{"compound": "substrate-free ZrO2 film with a thickness of 6 cation layers, cut parallel to the (001) plane of the polar Pca21 crystal", "system": "polar c axis, 1×2 supercell, 1 OH⁻ adsorbed on the positive surface and as many H⁺ on the negative surface per 53 Å² cell", "method": "r²SCAN on r²SCAN+rVV10 geometries", "remark": "not checked against measurements; includes the effect of the field from its faces' net charge", "slab energy in excess of the bulk crystal and free H2O at 0 K, divided by the total area of both surfaces [J/m^2]": 1.447, "formation energy relative to monoclinic P21/c bulk and gas-phase H2O at 0 K [meV per cation]": 451.8}
{"compound": "gas-phase oxidative addition of H2O to Ru(dmbd)(CO)2 to give RuH(dmbd)(OH)(CO)2", "system": "dmbd: 2,3-dimethylbutadiene", "method": "r²SCAN-D4//ωB97X-D3(BJ)", "remark": "the same calculation in ωB97M-V missed its lab check on activation energies; part of the path wasn't followed, so the barrier may be higher", "298 K activation enthalpy for the singlet channel measured from the separated-reactant asymptote [kJ/mol]": 79.7}
{"compound": "gaseous GaMe(OMe)2⁻", "system": "doublet, anion of: dimethoxo(methyl)gallium", "method": "ωB97X-D3(BJ)", "distance from central Ga to ligand C [angstrom]": 2.013, "distance from central Ga to ligand O [angstrom]": 1.890, "minimum bond angle θ(C–Ga–O) [°]": 106, "largest angle subtended at Ga by C and O [°]": 108, "oxygen–gallium–oxygen angle [°]": 107}
{"compound": "gaseous TeF", "system": "name: tellurium monofluoride", "method": "CCSD(T)//ωB97X-D3(BJ)", "remark": "not checked against measurements", "vertical IP [eV]": 9.16, "adiabatic ionization potential [eV]": 9.12, "EA_vert [eV]": 2.01, "VDE (anion) [eV]": 2.18}
{"compound": "an O vacancy holding one H in amorphous InGaZnO4 (cooled at 270 K/ps)", "system": "mean over sites", "method": "DD-PBE0 + transition-state theory with r²SCAN prefactors", "remark": "a learned potential made the glass; not checked against measurements; in r2SCAN it would probably ionise first at some sites", "common logarithm of the jump frequency in s⁻¹ for the lowest-barrier H migration step among metal cations, charge state +1, at 100 °C": -6.3, "common logarithm of the jump frequency in s⁻¹ for the lowest-barrier H migration step among metal cations, charge state +1, at 250 °C": -0.6, "common logarithm of the jump frequency in s⁻¹ for the lowest-barrier H migration step among metal cations, charge state +1, at 400 °C": 2.5}
{"compound": "wet-chemical oxidation by aqueous HO2⁻ of the Si-H bond in Si(OH)2F-H", "system": "stepwise oxidative pathway, 1 M etchant, 3 added explicit waters", "method": "r²SCAN-D4/SMD//B3LYP-D4", "remark": "this method missed its lab check; the change with temperature is unreliable", "log10 k (Eyring, per bond, k in s⁻¹, 80 °C, 1 M etchant)": 8.0}
{"compound": "Ir(C2H5)F5* → Ir(C2H4)F5* + H* on Al/Ir-terminated IrAl(110)", "method": "RPBE//rev-vdW-DF2", "remark": "the path may rise further; only an estimate, as no saddle converged; further bonds break past the saddle", "forward barrier E_a,fwd, referenced to the adsorbed reactant [eV]": 0.58}
{"compound": "gas-phase reaction Si(NMe2)3(OMe) → SiH(NMe2)3 + HCHO", "method": "transition-state theory on r²SCAN-D4//PBE0-D3(BJ)", "remark": "not checked against measurements", "log10 of the high-pressure-limit rate constant in s⁻¹ at 200 °C": -20.3, "log10 of the high-pressure-limit rate constant in s⁻¹ at 300 °C": -14.5, "log10 of the high-pressure-limit rate constant in s⁻¹ at 400 °C": -10.4}
{"compound": "bilayer of a-La2O3 on top of a-HfO2", "system": "model's 4 O atoms bonded to two Hf and one La in the amorphous HfO2 in a stack", "method": "PBEsol on HSE06 geometries", "remark": "atoms' shifts narrowly missed their lab check; one small model of the interface; includes this model's interface dipole", "average initial-state binding-energy shift ΔE_B of the O 1s level from its mean in the interior of the amorphous La2O3 [eV]": 0.79, "minimum initial-state ΔBE(O 1s) vs. mean line in the a-La2O3 interior [eV]": 0.67, "maximum initial-state O 1s binding energy minus the corresponding average inside the amorphous La2O3 [eV]": 1.01}
{"compound": "an O vacancy near the interface of SiO2 on the polar faces of 4H-SiC", "system": "0.7 Å into the amorphous SiO2 from interface 2, the C face, (000-1), of 4H-SiC against SiO2, at a site bonded to 1 C + 1 Si", "method": "TASK", "remark": "one site in one model; the defect moves or rebonds away from this site; the same calculation in HSE06 missed its lab check", "effective Hubbard correlation energy U of the defect at charge -1 [eV]": -0.91}
{"compound": "zinc-blende ZnSe", "space_group": "F-43m", "system": "interstitial Fe", "method": "HSE06", "remark": "a lower state may be missing; this method missed its lab check on levels", "ZPL energy for electron capture by the +2 charge state [eV]": 1.32, "d_FC (electron capture, initial charge state +2) [eV]": 0.44, "vertical emission energy for radiative electron capture by the +2 state [eV]": 0.88, "luminescence band width at 300 K for capture of an electron by the defect with charge +2 [eV]": 0.36}
{"compound": "a-HfO2 slab with 6.7 surface OH per nm²", "system": "reaction Hf(NMe2)4 → HfC8H24N4(H)* (in which the surface's O-H bond parts, with what it took from the surface in brackets; Hf(NMe2)4 = tetrakis(dimethylamido)hafnium) at a full inhibitor layer of hexanethiol (bound by HexSH + OH* → C6H13S* + H2O; 4.2 per nm²), less one molecule per cell,, 1.19 nm² surface unit cell", "method": "optB88-vdW//r²SCAN+rVV10", "remark": "not checked against measurements; one patch of a glass that a learned potential made; the reference layer relaxed to a lower form", "reaction energy from the separated reactants to the adsorbed products [eV]": -1.36}
{"compound": "GaMe3 adsorbed on bare Ge(100), with buckled dimers (p(2×2))", "system": "coverage 0.78 per nm², reacted: split into GaC2H6 (on Ge) and CH3 (on Ge), 1 Ga-C bond opened", "method": "ωB97M-V//r²SCAN+rVV10", "remark": "the same calculation in r2SCAN+rVV10 missed its lab check; other products may be lower", "reactive chemisorption energy, gas-phase reference (negative = exothermic) [eV]": -2.18}
{"compound": "Rh", "space_group": "Fm-3m", "system": "As substitutional (As_Rh)", "method": "r²SCAN", "relaxation volume V_rel calculated with a supercell of 216 lattice sites [Å³]": 0.9, "minimum interatomic distance between the defect atom and Rh [angstrom]": 2.69, "Q_Bader(As), defect atom [e]": 0.11}
{"compound": "bare Cu(111) slab", "system": "bis(ethylcyclopentadienyl)ruthenium adsorbed on a full inhibitor layer of pyridine (bound by pyridine → C5H4N* + ½ H2; 4.7 per nm²), 1.48 nm² periodic slab, gas held at 10 Pa", "method": "transition-state theory on rev-vdW-DF2//r²SCAN+rVV10", "remark": "not checked against measurements; with estimated vibrations", "log10 of the equilibrium site occupancy (fraction of sites) by the intact molecule at 250 °C, neglecting reactions": -10.1}
{"compound": "gaseous Ru(C4H6)⁺", "system": "cation of: (butadiene)ruthenium", "method": "ωB97M-V//ωB97X-D3(BJ)", "ground state multiplicity M": 2}